Q: What does r²SCAN give for C5 Mo2 Nb4 [#12]?
A: The bulk modulus is 244 GPa.

Q: What does r²SCAN give for a (1 -1 0) slab of Al9 Ba1 Cs1 Mg7 N16 Sr2 [#1] (remark: may be polar)?
A: The surface energy is 1.21 J/m².

Task: estimate the r²SCAN result for In1 Ni4 Sc1 [#216].
Answer: shear modulus 71 GPa and Young's modulus 185 GPa

Q: What does r²SCAN give for Rb2SnTe5 [I4/mcm]?
A: The electronic permittivity by r2SCAN is 11.83.

Task: estimate the r²SCAN result for FeNi3 [Pmmn].
Answer: density 8.89 g/cm³, energy above competing phases 37 meV/atom, cohesive energy 4.75 eV/atom and states at Fermi level 0.71 per eV per atom

Task: estimate the r²SCAN result for Cs2 Lu1 S8 Si2 Y1 [#5].
Answer: density 3.49 g/cm³, energy above competing phases 45 meV/atom and cohesive energy 4.66 eV/atom

Task: estimate the r²SCAN+rVV10 result for Ag2 Mg1 Si1 Te4 [#121].
Answer: density 5.24 g/cm³, energy above competing phases 29 meV/atom and cohesive energy 3.15 eV/atom

Q: What does BEEF-vdW, on RPBE's structures give for the (112) surface of Pd5GaAs [P4/mmm] (slab: large)?
A: The adsorption energy of H by BEEF-vdW is -0.37 eV, the adsorption energy of O by BEEF-vdW is 0.95 eV and the adsorption energy of H less that of O by BEEF-vdW is -1.32 eV.

Q: What does r²SCAN+rVV10 give for a (1 3 0) slab of Al1 Be1 Cu1 Hg1 Te5 Zn1 [#5]?
A: The surface energy is 0.52 J/m².

Q: What does r²SCAN+rVV10 give for Cl8 Na7 Tl1 [#123]?
A: The bulk modulus is 27 GPa.

Q: What does r²SCAN give for the (100) surface of Be2SnSiN4 [Pc]?
A: The surface energy is 2.02 J/m².

Task: estimate the r²SCAN result for a (1 0 3) slab of Al1 Cu2 Ni1 [#99] (no spin).
Answer: surface energy 1.83 J/m²

Q: What does r²SCAN give for Lu2 Se4 Sr1 [#62]?
A: The formation energy is -2.20 eV per atom.

Q: What does r²SCANh give for AlNb8B7O32 [I-42m]?
A: The volume is 9.0 Å³ per atom.

Q: What does r²SCAN give for a (1 0 -2) slab of Ba1 Ge2 Sr3 [#11]?
A: The surface energy is 0.61 J/m².

Q: What does r²SCAN give for the (001) surface of SrB2O4 [Pbcn]?
A: The surface energy is 0.38 J/m².